Mg2ScO2(BO3) in Pm, No. 6 / hybrid DFT (HSE06) / calculated band gap 4.42 eV
Tl2Ag2SnTe4 in P2/c, No. 13 / r²SCAN+rVV10 / volume 31.7 Å³/atom